Computed values

compound & case & theory & remark & result \\
\hline
W(110) + (2×1)-O(3-fold hollow) at θ = 1/2 & reaction [C4H9S]* + HfCl4 → Cl* + [C4H9S]HfCl3 at a full inhibitor layer of butanethiol (bound by BuSH → C4H9S* + ½ H2; 5.3 per nm²), surface cell area 1.70 nm², p = 10 Pa & transition-state theory on rev-vdW-DF2//r2SCAN+rVV10 & not checked against measurements; from a constrained structure, not a true saddle; with estimated vibrations & activation energy for reaction out of the adsorbed state from the Arrhenius equation at 250 °C 4.38 eV; log10 of the rate constant from the adsorbed state in s⁻¹ at 250 °C -29.9; log10 of the reaction probability per surface collision at 250 °C -44.3 \\
amorphous HfO2 with 6.7 F per nm² & reaction MoO2Cl2 → MoO2Cl* + Cl* at a full inhibitor layer of butanethiol (bound by BuSH + F* → C4H9S* + HF; 4.2 per nm²), 1.19 nm² cell, gas at 10 Pa & transition-state theory on HSE06-D3(BJ)//r2SCAN+rVV10 & not checked against measurements; from a constrained structure, not a true saddle; one patch of a glass that a learned potential made; the slab has a lower form; with estimated vibrations & log10 of the rate constant from the adsorbed state in s⁻¹ at 400 °C 2.9 \\
bare Cu(111) & reaction Ru(acac)2(CO)2 → Ru(acac)(CO)2* + acac* (Ru(acac)2(CO)2 = bis(acetylacetonato)dicarbonylruthenium), 1.48 nm² cell & r2SCAN+rVV10 & not checked against measurements & adsorbed-product state energy with respect to the isolated reactants (with annealing of the surface) -2.13 eV \\
Mo(110) + (2×1)-O(3-fold hollow) at θ = 1/2 & reaction MoO2Cl2 → MoO2Cl* + Cl* at a full inhibitor layer of butanethiol (bound by BuSH → C4H9S* + ½ H2; 5.0 per nm²), less one molecule per cell,, lateral cell area: 1.82 nm² & r2SCAN+rVV10 & not checked against measurements; from a constrained structure, not a true saddle; the reference layer relaxed to a lower form; the top may be a constrained point on the way into the layer & ETS relative to the separated reactants -0.30 eV; increase in TS energy caused by the inhibitor, relative to the uninhibited surface, each at its best site 1.83 eV \\
amorphous SiO2 with 4.1 OH per 100 Å² of surface & reaction OH* + Si(OH)(OtBu)3 → C12H27O4Si* + H2O (Si(OH)(OtBu)3 = tris(tert-butoxy)(hydroxy)silane) at a full inhibitor layer of (dimethylamino)trimethylsilane (bound by SiMe3(NMe2) + H* → SiC3H9* + C2H7N; 2.8 per nm²), less one molecule per cell,, surface cell area 1.45 nm², p = 10 Pa & transition-state theory on HSE06-D3(BJ)//r2SCAN+rVV10 & not checked against measurements; one patch of a glass that a learned potential made; the slab has a lower form; with estimated vibrations & log10 of the net turnover frequency in s⁻¹ at 150 °C, neglecting competing reactions -10.9; log10 of the net turnover frequency in s⁻¹ at 250 °C, neglecting competing reactions -9.5; log10 of the net turnover frequency in s⁻¹ at 350 °C, neglecting competing reactions -8.5 \\
TiN(111) + 1 ML O (next-layer N sites) + 1/3 ML H (on O) & WCl5 adsorbed, lateral cell area: 0.93 nm² & transition-state theory on r2SCAN+rVV10 & not checked against measurements; crowded by its periodic images; includes a surface proton's move; the adsorbed molecule is an ion & Arrhenius activation energy Ea,des for desorption of the intact molecule, T = 250 °C 1.58 eV; log10 of the pre-exponential factor for molecular desorption in s⁻¹ at 250 °C 18.6; log10 of the rate constant for non-dissociative desorption in s⁻¹ at 150 °C -0.2; log10 of the rate constant for non-dissociative desorption in s⁻¹ at 250 °C 3.4; log10 of the rate constant for non-dissociative desorption in s⁻¹ at 350 °C 5.8; log10 of the rate constant for non-dissociative desorption in s⁻¹ at 450 °C 7.5 \\
clean Ru(0001) surface & reaction HfCp(NMe2)3 → Hf(C5H5)(NMe2)2* + NMe2* (HfCp(NMe2)3 = (cyclopentadienyl)tris(dimethylamido)hafnium) at a full inhibitor layer of butyltrihydroxysilane (bound by Si(nBu)(OH)3 → SiC4H11O3* + ½ H2; 5.1 per nm²), surface cell area 1.57 nm², p = 10 Pa & transition-state theory on rev-vdW-DF2//r2SCAN+rVV10 & not checked against measurements; a surface atom is drawn up, over an unknown barrier; from a constrained structure, not a true saddle; with estimated vibrations & log10 of the rate constant from the adsorbed state in s⁻¹ at 250 °C -47.3 \\